First-principles data

## orthorhombic magnesium zinc fluoride (Mg2ZnF6) (#65), temperature: 300
r2SCAN results
κ_L along c at room temperature (r2SCAN-BTE): 13.52 W/m·K